First-principles data

rutile RhO$_{2}$
functional: r²SCAN
bulk modulus B$_{0}$: 256 GPa

Ir$_{2}$InP in Pmmn, (1 0 0) face
functional: r²SCAN
E$_{surf}$: 1.48 J m⁻²

In$_{2}$Al$_{3}$BiSb$_{4}$ in R3m
functional: HSE06+D3
calculated smallest direct gap: 1.04 eV
crystallographic density D$_{x}$: 5.46 g/cc
energy relative to competing phases: 50 meV per atom

Mn$_{3}$Ta$_{6}$O$_{11}$ in P$\bar{3}$m1
functional: r2SCAN+U
remark: the magnetic order is undecided
largest atomic magnetic moment: 4.21 μ_B
spontaneous magnetization: 0.00 T
ferromagnetic stabilization energy relative to the lowest competing magnetic order: -29 meV per magnetic atom

CaBi$_{2}$O$_{6}$ in P$\bar{3}$1m
functional: r²SCAN
atomic volume: 14.7 Å³ per atom

CsPbF$_{3}$ in Amm2
functional: HSE06 with spin-orbit coupling
CBM k-linear spin-splitting strength (HSE06+SOC): 1.76 eV Å
HSE06 overall share of conduction-band-edge spins along a single axis: 54 %
HSE06+SOC band gap indirectness (E$_{dir}$ − E$_{g}$): 0.02 eV
HSE06 overall share of valence-band-edge spins along a single axis: 54 %
valley splitting energy at the top of the valence band with the HSE06 hybrid functional: 0.000 meV
relative weight of the Rashba component in the HSE06 conduction-band-edge spin texture: 79 %

Mg$_{4}$MnO$_{5}$ in R$\bar{3}$m
functional: r2SCAN+U
calculated smallest direct gap: 3.21 eV

spinel CdAl$_{2}$S$_{4}$
functional: HSE06
calculated smallest direct gap: 3.54 eV
experiment: CdAl2S4 (tetragonal, I-4): band gap 4.2 eV (approximate)